Formula & Symmetry & Case & Method & Remark & Result \\
\hline
O-substituted GaP (F-43m, P-site dopant fraction 6.25%, dopant concentration 1.5×10²¹ cm⁻³) & - & periodic array of neutral dopants, at the undoped r2SCAN lattice, site symmetry -43m & r2SCAN & not checked against measurements & mean nearest-neighbor distance of O 2.150 Å; displacement of O from the lattice site 0.00 Å; mean nearest-neighbor distance of the replaced atom in the undoped host 2.361 Å \\
the reaction CCHCCCHCHCC* → CCCHCHCC* + CHC* on Rh(100) & - & - & harmonic transition-state theory on RPBE//rev-vdW-DF2 & the barrier may be too low, as DFT didn't follow the whole path & log10 of the forward rate constant in s⁻¹ (200 °C) 2.8; log10 of the forward rate constant in s⁻¹ (300 °C) 4.7; log10 of the forward rate constant in s⁻¹ (400 °C) 6.0; log10 of the backward rate constant in s⁻¹ (300 °C, per site at unit coverages) 1.7 \\
an extra Ag atom in organosilicate glass (SiCOH) with one methyl group to each Si & - & charge +1, Fermi level at mid-gap, mean over cells' lowest sites & PBEsol on r2SCAN geometries & not checked against measurements; the glass is a bond-switching model & solution energy (against bulk Ag) 2.47 eV; solution energy (against a free Ag atom) -0.62 eV \\
ScAl$_7$N$_8$ & Cm & Ar interstitial ($\mathrm{Ar_{i}}$), an ordered alloy & r2SCAN with HSE06 band edges & the carriers may be the host's own; a lower state may be missing; the guest may have taken a host atom's site; a charge may not be stable; the host's gap may be too narrow; not converged with the cell's size & transition level above valence band (+2/+1) 1.72 eV; transition level below conduction band (+2/+1) 3.63 eV \\
layered hexagonal (held flat) AlN with Zr on 6.25% of the cation sites and compensating vacancies on 2.08% of the cation sites & - & clamped to the wurtzite phase's (0001) plane at -2% biaxial strain, one quasi-random Al44Zr3N48 cell & PBEsol & not checked against measurements & lattice constant a 3.095 Å; lattice constant c 4.557 Å \\
the reaction AlH(CH3)2* → Al(CH3)2* + H* on Al-terminated Al3Ta(110) precovered with 7.2 Br per nm² & - & 1.4 nm² cell & harmonic transition-state theory on optB88-vdW//rev-vdW-DF2 & the same calculation in rev-vdW-DF2 missed its lab check on clean surfaces' barriers; the layer has a lower arrangement that the search missed; the barrier may be too high, as the path starts above the reactants' lowest state; the saddle has no imaginary mode on a rigid slab; the surface itself rearranges; counts from the reactant's rearranged layer; the top may be too high, as its layer is in a higher form than the reactant's; may include a further rebuilding of the surface; any barrier to entering the layer is left out & log10 of the reaction probability per collision from the gas (300 °C, if the layer doesn't block it) -6.7 \\
reaction Ni(CH2CHCH2)(Cp)* → Ni(CH2CHCH2)* + (Cp)* on Ni/Si-terminated NiSi(010) (axes b < a < c) & - & - & harmonic transition-state theory on r2SCAN+rVV10//rev-vdW-DF2 & the same calculation in rev-vdW-DF2 missed its lab check on barriers & log10 of the forward rate constant in s⁻¹ (200 °C) 10.1; log10 of the forward rate constant in s⁻¹ (300 °C) 10.6; log10 of the forward rate constant in s⁻¹ (400 °C) 10.9; log10 of the backward rate constant in s⁻¹ (300 °C, per site at unit coverages) -5.9 \\
bare Si0.5Ge0.5(100), with buckled dimers (p(2×2)) & - & surface Si atom (bonded to 2 Si and Ge, and to S of the adsorbate; 0.7 Å below the adsorbate-free surface's top heavy atom) beside intact adsorbed EtSH, coverage 0.82 per nm² & HSE06 ΔSCF on r2SCAN+rVV10 geometries & its lab check passed, but had no case like this; one random arrangement of the alloy & core-level Si 2p3/2 binding energy (from the vacuum level of the adsorbate-free surface, calibrated to one measured line) 104.76 eV; core-level Si 2p3/2 binding-energy shift (relative to the substrate's own line) 0.53 eV \\
atomic Al adsorbed on Al-terminated Ni2Al3(10-11) & - & - & RPBE//rev-vdW-DF2 & the same calculation in rev-vdW-DF2 missed its lab check & formation energy (against Al(s)) -0.10 eV \\
H-H bond scission in adsorbed H$_2$ to give 2 H* on Ir(111) precovered by 5.8 N nm⁻² & - & 1.03 nm² cell & rev-vdW-DF2 & this method missed its lab check on clean surfaces' barriers; a stray imaginary mode, so a lower structure may lie near; the saddle is mainly another motion than the bond's breaking & activation barrier from the adsorbed reactant 0.02 eV \\
Zr adatom on Nb(110) & - & - & transition-state theory on RPBE with r2SCAN+rVV10's prefactor & the same calculation in r2SCAN+rVV10 missed its lab check on barriers; only a scale, as the barrier is under 3 kT & rate per path of hopping in the easiest direction (400 °C) 8.6e+10 s⁻¹ \\
4H-carborundum & - & Si interstitial ($\mathrm{Si_{i}}$), 4H polytype, charge +1, spin 1/2, about C1 symmetry, nucleus: C with 5 Si at 1.86 to 2.04 Å, 2.0 Å from the atom with the most spin & HSE06 & this charge is never the stable one; probably depends on the cell's size; sensitive to the k-mesh & net spin on the atom (in its Voronoi cell) 0.026 electrons; net s spin on the atom (in its PAW sphere) 0.009 electrons \\
O-precovered Ru(0001) (0.25 ML, hcp sites, 2×2) & - & surface Ru atom (bonded to 9 Ru, and to Br of the adsorbate; 1.2 Å below the adsorbate-free surface's top heavy atom; one of 3 alike) beside intact adsorbed SiBr4, coverage 0.99 per nm² & PBEsol ΔSCF on r2SCAN+rVV10 geometries & its lab check passed, but had no case like this; at best metastable, as a reacted form is lower & core-level Ru 3d5/2 binding energy (from the Fermi level, calibrated to one measured line) 279.66 eV; core-level Ru 3d5/2 binding-energy shift (relative to the substrate's own line) -0.33 eV \\
otherwise clean GaP(110) & - & reaction AsH2C(CH3)3(g) + Cl* → AsHC(CH3)3* + HCl(g) (exchange with a surface group; the molecule's H atom bonds to the surface group's Cl atom, and the rest of the molecule stays on the surface) at a surface Ga atom, a neighbouring P bears H, 1.25 nm² cell & rev-vdW-DF2//r2SCAN+rVV10 & not checked against measurements & adsorption energy before reaction (negative if bound) -1.00 eV; reaction energy (from the separated reactants to the separated products) 0.70 eV \\
amorphous-state GaF$_3$ & - & ligand transfer F* + SiHCl(CH3)2 → Cl* + SiHF(CH3)2, which hands Cl to a top Ga atom (originally bonded to 5 F), 1.39 nm² cell & r2SCAN+rVV10 & one site of one small amorphous model & zero-point correction to the activation barrier (from the adsorbed state) -0.01 eV; zero-point correction to the transition-state energy (relative to the separated reactants) 0.02 eV; zero-point correction to the adsorption energy before reaction 0.03 eV; zero-point correction to the reaction energy (from the separated reactants to the separated products) 0.00 eV \\
wurtzite zinc monoxide & - & Ag–vacancy complex ($\mathrm{Ag_{Zn}}$–$\mathrm{V_{Zn}}$), net spin 1 μB at charge -2 and 0 μB at charge -3 & HISS + one-dimensional multiphonon theory with HSE06 coupling & the pair isn't bound at some charges; an unsure charge correction; such values missed their lab check badly, and real capture can be far faster & direct multiphonon capture cross-section at 300 K (electron capture at charge -2) 6.2e-18 cm² \\